We ran r2SCAN+DMFT at 600 K, paramagnetic on Ruddlesden–Popper Sr3V2O7 (space group #139) (double counting: following, kelvin: 600) and found that its calculated paramagnetic-phase band gap from dynamical mean-field theory is 0.0 eV.
We ran PBEsol+DMFT at 600 K with a fixed double counting, paramagnetic on Ir1 Mn2 (space group #63) and found that its calculated paramagnetic-phase band gap from dynamical mean-field theory is 0.0 eV, its largest instantaneous local magnetic moment along one axis from DMFT is 3.62 μ_B and its DMFT persistent local moment is 3.41 μ_B.
We ran PBEsol+DMFT at 600 K with a fixed double counting, paramagnetic on Ta8 Ti1 (space group #139) and found that its calculated paramagnetic-phase band gap from dynamical mean-field theory is 0.0 eV, its mass enhancement m*/m from DFT+DMFT is 1.04, its Sommerfeld coefficient γ per formula unit from DMFT is 34.2 mJ/(mol K²), its largest instantaneous local magnetic moment along one axis from DMFT is 1.63 μ_B and its largest long-time local moment (z component, paramagnetic DMFT) is 0.26 μ_B.
When FeCo7 (space group Im-3m) (double counting: fixed, bands: pbesol, kelvin: 600) is calculated with PBEsol+DMFT at 600 K with a fixed double counting, paramagnetic, the calculated paramagnetic-phase band gap from dynamical mean-field theory is 0.0 eV, the largest long-time local moment (z component, paramagnetic DMFT) is 2.33 μ_B and the largest instantaneous local magnetic moment along one axis from DMFT is 2.64 μ_B.